Calculated properties

PET-OMat-S (machine-learned potential) predicts that Hf₄AgIn₃ (space group I4/mmm, #139) has a formation enthalpy of -0.11 eV/atom.

DFT (PBEsol) predicts that Ba₂ZrGeO₆ (space group P4/mmm, #123) has a formation enthalpy of -2.88 eV/atom.

HSE06 hybrid DFT predicts that Sr₂AgPd₃Al₄ (space group P-4m2, #115) (remark: doubtful: it includes the strain energy of another functional's geometry) has a formation enthalpy of -0.69 eV/atom.

PET-MAD-S 1.6+D3(BJ) (machine-learned potential) gives Ga3Al5Sb7As (space group R3m) a formation enthalpy of -0.25 eV/atom.

DFT (PBEsol) predicts that Cr₂HfZr₂S₈ (space group C2/m, #12) has a formation enthalpy of -1.24 eV/atom.

DFT (PBEsol) predicts that ScAl₂Ga₆ (space group P6/mmm, #191) has a formation enthalpy of -0.12 eV/atom.

DFT (PBEsol) gives Hg₃ZnSe₂Te₂ (space group Pmm2, #25) a formation enthalpy of -0.24 eV/atom.

HSE06 hybrid DFT gives Ba₃SnBr₂ (space group Immm, #71) (remark: doubtful: it includes the strain energy of another functional's geometry) a formation enthalpy of -1.58 eV/atom.

DFT (PBEsol) predicts that Ga2AlAs3 (space group Cmc21) (Cmc21 order with 33% unlike pairs) has a formation enthalpy of -0.34 eV/atom.

HSE06 hybrid DFT predicts that Cu₄PtNi (space group Pm, #6) (remark: doubtful: it includes the strain energy of another functional's geometry) has a formation enthalpy of -0.04 eV/atom.

BEEF-vdW predicts that Ga₃Al₅P₇As (space group R3m, #160) (remark: doubtful: it includes the strain energy of another functional's geometry) has a formation enthalpy of -0.54 eV/atom.

BEEF-vdW predicts that LaGd5IrSe2 (space group Amm2) (remark: doubtful: it includes the strain energy of another functional's geometry) has a formation enthalpy of -0.87 eV/atom.

HSE06 hybrid DFT gives Co₂NiSn (space group P4/mmm, #123) (remark: doubtful: it relaxed to a cell whose proportions differ from the given one's by over 8%) a formation enthalpy of -0.13 eV/atom.

HSE06 hybrid DFT predicts that Al₅GaNP₃As₂ (space group Pm, #6) has a formation enthalpy of -0.60 eV/atom.

LAK gives Ge₇Si (space group P-4m2, #115) a formation enthalpy of 0.02 eV/atom.

DFT (PBEsol) gives V3NbAl2N2 (space group P3m1) a formation enthalpy of -0.88 eV/atom.

PET-MAD-S 1.6 (machine-learned potential) gives BeCu₂HfTe₄ (space group I-4, #82) a formation enthalpy of -0.36 eV/atom.

MACE-MPA-0 (machine-learned potential) gives IrTl₂BiO₈ (space group Cmmm, #65) a formation enthalpy of -0.88 eV/atom.

TM predicts that Li₃Sn (space group Fm-3m, #225) has a formation enthalpy of -0.41 eV/atom.

BLYP gives NbIrGe (space group P-42m) (remark: doubtful: it includes the strain energy of another functional's geometry) a formation enthalpy of -0.36 eV/atom.

PET-OMAD-S (machine-learned potential) predicts that TaNbAl₆ (space group Amm2, #38) has a formation enthalpy of -0.37 eV/atom.

DFT (PBEsol) gives Ni₂Ge (dinickel germanide) (space group P6₃/mmc, #194) a formation enthalpy of -0.34 eV/atom. As measured, Ni2Ge (Pnma) has a formation enthalpy of -26.3 kcal/mol (298 K).

BEEF-vdW predicts that TiCu₃ (space group Pmmn, #59) has a formation enthalpy of -0.07 eV/atom.

HSE06 hybrid DFT gives NaMgSbCl₆ (space group P312, #149) a formation enthalpy of -1.47 eV/atom.

r2SCAN meta-GGA gives Lu4ScIn5 (space group P4/mmm) a formation enthalpy of -0.51 eV/atom.

DFT (PBEsol) gives RbNaIrF₆ (space group P312, #149) a formation enthalpy of -2.14 eV/atom.

HSE06 hybrid DFT gives YbRuS3 (space group Pnma) (remark: doubtful: it includes the strain energy of another functional's geometry) a formation enthalpy of -0.93 eV/atom.

r2SCAN-L gives Zr₃Co₂PdAl₃ (space group P-62m, #189) a formation enthalpy of -0.62 eV/atom.

PET-OMAD-S (machine-learned potential) predicts that MoSn₂ (space group P6₂22, #180) has a formation enthalpy of -0.05 eV/atom.

DFT (PBEsol) gives Au₄CoSn₂S₇ (space group C2, #5) (remark: not the ground state) a formation enthalpy of -0.14 eV/atom.

DFT (PBEsol) predicts that Sc2MnRh3 (space group P-3m1) has a formation enthalpy of -0.71 eV/atom.

PET-OMAD-S (machine-learned potential) predicts that Ga₅Al₃AsSb₇ (space group Pmm2, #25) has a formation enthalpy of -0.14 eV/atom.